Within r²SCAN, with a core hole, HfSiO4 (hafnium(IV) silicate) in I4_1/amd (element: Hf) is found to have a mean Hf 4f7/2 core-level binding energy from core-hole calculations of 14.70 eV and a ΔE_B of Hf 4f7/2 (max − min over sites) of 0.00 eV.